With DFT-r2SCAN, we obtain for Sc2ReSi2 [C2/m] a density of 6.28 g/cm³, an energy above competing phases of 37 meV/atom, a cohesive energy of 5.71 eV/atom and a states at Fermi level of 0.45 per eV per atom.

Calculations on ZnMgTh₂As₂N₂ [P4̄m2] with r2SCANh yield a theoretical least direct gap of 1.84 eV, a theoretical band gap with spin-orbit coupling of 1.67 eV, a density of 7.79 g/cm³ and an energy above competing phases of -15 meV/atom.

With r2SCAN+U, we obtain for strontium copper mercury oxide (Sr₇Cu₁₆HgO₂₄) [Pmm2] a largest atomic moment of 0.59 μB, a magnetisation of 0.00 T and a lead of parallel spins over the best other order of -158 meV per magnetic atom.

Calculations on Ca₂Na₂SiTe [R3̄m] with r2SCAN+rVV10 yield a theoretical band gap of 1.02 eV.

With DFT-r2SCAN, we obtain for the (123) surface of Th2MoTc2CoSi4 [Ibam] a surface energy of 1.69 J/m².

Calculations on the (001) surface of RuOsTe4 [P212121] with r2SCAN+rVV10 yield a surface energy of 1.12 J/m².

Calculations on the (0001) surface plane of hexagonal yttrium(III) oxide [P3̄m1] with DFT-r2SCAN yield an ionization potential of 6.58 eV.

With DFT-r2SCAN, we obtain for hafnium niobium nitride (Hf₁₁Nb₅N₁₆) [I4mm] a volume of 11.4 Å³ per atom.

With r2SCAN+rVV10, we obtain for Sr24As28Te27 [Pm] a net moment of 0.00 μB per atom.

Calculations on the (1 0 1̄) surface plane of potassium gadolinium scandium oxide (K₃GdSc₂O₆) [C2/m] with DFT-r2SCAN yield a surface energy of 0.60 J/m².

With DFT-r2SCAN, we obtain for the (1 0 0) surface plane of magnesium cadmium zinc selenide (Mg₂CdZn₂Se₅) [Imm2] a surface energy of 0.45 J/m².

With DFT-r2SCAN, we obtain for Zr8Ni7RuSi8 [Pm] a net moment of 0.00 μB per atom.